Computed values

crystal, space group, case, functional, remark, result
monoclinic YSiF7, P21, -, DFT (r2SCAN), -, highest mode slope 5.2 cm-1/GPa; highest mode Gruneisen parameter 0.47; bulk modulus 67 GPa
Y3InC, Pm-3m, -, DFT (r2SCAN), -, highest mode slope 3.6 cm-1/GPa; highest mode Gruneisen parameter 0.90; least Gruneisen parameter of modes from 50 cm-1 0.0; bulk modulus 83 GPa
tetragonal FeCrTeO6, P42nm, -, r²SCAN+U, -, vibrational free energy (50 K) 77 meV/atom; vibrational free energy (100 K) 76 meV/atom; vibrational free energy (200 K) 70 meV/atom; vibrational free energy (298 K) 58 meV/atom; vibrational free energy (600 K) -15 meV/atom; vibrational free energy (1000 K) -164 meV/atom
monoclinic AgAuSe, P21, -, r²SCAN+rVV10, "may be too low, without LO-TO splitting", highest phonon frequency 237 cm-1
hexagonal BaZnOTe, P63mc, 300 K, r²SCAN+rVV10, -, frequency below which heat is carried (50%) 44 cm-1; frequency below which heat is carried (90%) 105 cm-1
hexagonal KAs4O6Br, P6/mmm, "As 3d XPS peak, reference: arsenic, in space group 166", DFT (r2SCAN), -, binding energy from the valence band top 42.71 eV; binding energy shift 1.01 eV; initial state part of the shift -0.73 eV; screening part of the shift 1.74 eV
hexagonal Ti3AlC2, P63/mmc, 600 K, DFT (r2SCAN), "metallic, and in good metals electrons carry most of the heat; by r2SCAN, their part is 43 W/(m K) at 300 K; the lattice part leaves out scattering by electrons, so may be too high", lattice thermal conductivity (a) 19 W/(m K); lattice thermal conductivity (b) 19 W/(m K); lattice thermal conductivity (c) 8.3 W/(m K)
orthorhombic Sr2BiAlSe5, Cmc21, -, r²SCAN+rVV10, -, mean on site force constant (Sr) 63 N/m; mean on site force constant (Bi) 106 N/m; mean on site force constant (Al) 162 N/m; mean on site force constant (Se) 92 N/m
monoclinic BaVS3, Cc, 300 K, DFT (r2SCAN), -, lattice thermal conductivity within one 100 nm grain (a) 0.68 W/(m K); lattice thermal conductivity within one 100 nm grain (b) 0.69 W/(m K); lattice thermal conductivity within one 100 nm grain (c) 1.6 W/(m K)
half-Heusler YPtSb, -, electrons as charge carriers, r²SCAN + spin-orbit coupling, "The undoped crystal's own electrons and holes change the coefficient by 10 μV/K or more up to 10¹⁸ per cm³ at 600 K and up to 10¹⁹ at 900 K, and the second set's often at heavier doping and lower temperature too. Those values, of which some even have their sign reversed, hang on the gap, and on giving electrons and holes the same relaxation time. HSE06 gives these bands a gap of 0.58 eV", highest power factor over relaxation time (300 K) 22 ×10¹⁰ W/(m K² s); highest power factor over relaxation time (600 K) 71 ×10¹⁰ W/(m K² s); highest power factor over relaxation time (900 K) 120 ×10¹⁰ W/(m K² s)
trigonal MgZn2F6, P-31m, hole carriers, r²SCAN + spin-orbit coupling, -, Seebeck coefficient at 300 K (doping 1e+18 per cm³) 712 μV/K; Seebeck coefficient at 300 K (doping 1e+19 per cm³) 515 μV/K; Seebeck coefficient at 300 K (doping 1e+20 per cm³) 322 μV/K; Seebeck coefficient at 300 K (doping 1e+21 per cm³) 163 μV/K
cubic Nb3Sb2Te5, I-43m, -, DFT (r2SCAN), -, vibrational free energy (50 K) 28 meV/atom; vibrational free energy (100 K) 24 meV/atom; vibrational free energy (200 K) 4 meV/atom; vibrational free energy (298 K) -27 meV/atom; vibrational free energy (600 K) -165 meV/atom; vibrational free energy (1000 K) -408 meV/atom
orthorhombic SrAg2GeSe4, I222, -, r²SCAN+rVV10, -, energy above hull 0.0 meV/atom; cohesive energy 3.68 eV/atom; density 5.72 g/cm³
trigonal Mg2ZnO3, P-3m1, hole carriers, HSE06 + spin-orbit coupling, -, Seebeck coefficient at 900 K (doping 1e+18 per cm³) 874 μV/K; Seebeck coefficient at 900 K (doping 1e+19 per cm³) 676 μV/K; Seebeck coefficient at 900 K (doping 1e+20 per cm³) 479 μV/K; Seebeck coefficient at 900 K (doping 1e+21 per cm³) 288 μV/K
cubic Li2AgAl, F-43m, -, DFT (r2SCAN), -, root mean square Fermi speed 1.08 ×10⁶ m/s; coupling weighted logarithmic mean phonon energy 19 meV; coupling weighted root mean square phonon energy 27 meV; lambda times mean square phonon energy 270 meV²; phonon energy below which half of lambda lies 21 meV; highest phonon energy 51 meV
tetragonal Mg2CdZnS4, I-42m, electrons as charge carriers, HSE06 + spin-orbit coupling, -, Seebeck coefficient at 600 K (doping 1e+18 per cm³) -398 μV/K; Seebeck coefficient at 600 K (doping 1e+19 per cm³) -208 μV/K; Seebeck coefficient at 600 K (doping 1e+20 per cm³) -68 μV/K